First-principles data

## low-density amorphous InGaZnO4 (4.75 g/cm³), O atom (bonded to 3 In and 1 Ga; to 3 In without the defect; 2.45 Å from the defect) at an O vacancy (charge +2; the missing O was bonded to 1 In, 1 Ga and 1 Zn; nearest metals Ga at 2.1 Å, In at 2.5 Å, Zn at 2.5 Å, In at 3.3 Å and Ga at 3.4 Å)
r2SCAN results
remark: not checked against measurements; a learned potential made the glass; without the cell's charged background, about 0.2 eV higher per unit of positive charge; with the core hole its sign may differ
O 1s XPS binding energy shift (initial-state approximation) referenced to the mean of all O sites in the defect-free film: 0.44 eV
O 1s binding energy shift without final-state effects, relative to the same atom in the absence of the defect: 0.74 eV